| Crystal | Symmetry | Case | Functional | Remark | CBM effective mass [m₀] |
|---|---|---|---|---|---|
| BaPbHf2O6 | Pmm2 | +2.4% uniaxial strain along [001] | SCAN | - | 0.99 |
| Al2 Ga1 In1 O6 | R3 | P = 2 GPa | PBEsol | - | 0.29 |
| Cd6S4TeSe | R3 | - | PBE+D3 | - | 0.11 |
| Ca2TiSnO6 | P4/mmm | - | PBE | doubtful | 0.64 |